| compound | symmetry | system | theory | remark | work function [eV] |
|---|---|---|---|---|---|
| CrCuAl(101) surface | P4/nmm, tetragonal | slab thickness = 8.3 Å | r²SCAN+rVV10 | - | 4.10 |
| SrAl2H2 | - | film with its surfaces parallel to the (11-20) planes, ≈14 Å thick, H → Cl substitution at the outermost H sites | v2-sregTM | - | 4.41 |
| MnAgZn(110) surface | P4/nmm, tetragonal | slab thickness = 3.9 Å | HSE06 | - | 4.48 |
| CaMnIrGe2 | I-4m2 | (100) surface, 6.0 Å film | HSE06 | - | 3.78 |
| Sc3Zn2Ga(110) surface | P4/mmm, tetragonal | slab thickness = 9.3 Å | HSEsol | - | 4.05 |
| Ca6AuAg(100) surface | I4/mmm, tetragonal | slab thickness = 13.0 Å | optB88-vdW | - | 2.94 |
| PtAuGa2 | - | (110) film, about 9 Å thick (on the ordered crystal's own axes) | PBEsol | - | 4.33 |
| ScPd2Sn(10-10) surface | P63/mmc, hexagonal | slab thickness = 11.6 Å | r²SCAN+SOC | - | 3.79 |
| Au2Ag | Pnma | (100) surface, 8.7 Å film | HISS | doubtful: the k-mesh, or the interpolation on it, may be too coarse | 4.50 |
| Ti2CoPd(110) surface | P4/mmm, tetragonal | slab thickness = 9.9 Å | LDA | - | 4.30 |
| Au2Al | - | film with its surfaces parallel to the (110) planes, ≈10 Å thick, Au → Hg substitution at the outermost Au sites | SCAN+rVV10 | - | 4.80 |
| PdAu2Sn6(100) surface | C2/m, monoclinic | slab thickness = 15.1 Å | vdW-DF-cx | - | 4.18 |
| Ti5MoC6 | C2/m | (010) surface, 13.7 Å film | PBEsol | - | 3.64 |
| PdV2Te6 | C2/m, monoclinic | 2D sheet, 2-layer | HSE06+D3(BJ) | - | 5.03 |
| In2CoNiSb2(11-20) surface | R3m, rhombohedral | slab thickness = 4.3 Å | PBEsol | - | 4.39 |
| Ta2Nb4CN5(100) surface | C2/m, monoclinic | slab thickness = 11.3 Å | MS-B86bl | - | 3.40 |
| RuIr(11-20) surface | P-6m2, hexagonal | slab thickness = 5.4 Å | rev-vdW-DF2 | - | 4.91 |
| Y2Al(001) surface | Pnma, orthorhombic | slab thickness = 18.7 Å | optB88-vdW | - | 2.96 |
| Co2Pt6Ni | Fmmm | (010) surface, 22.5 Å film | BEEF-vdW | - | 5.61 |
| Hf3TiS4Se4 | - | Y(Hf) (site 2 of 3) in a sheet, sublattice concentration 1/9 | r²SCAN+D3(BJ) | doubtful | 6.39 |
| AgIn(100) surface | P21/m, monoclinic | slab thickness = 9.7 Å | HSE06 | doubtful | 4.13 |
| AgCu3(110) surface | P4/mmm, tetragonal | slab thickness = 7.6 Å | HSE06 | doubtful | 4.25 |
| Ti5Si | R32 | (10-10) surface, 4.3 Å film | PBEsol | - | 3.87 |
| BaZn2AlSn(100) surface | I4mm, tetragonal | slab thickness = 11.5 Å | HSE06 | - | 3.51 |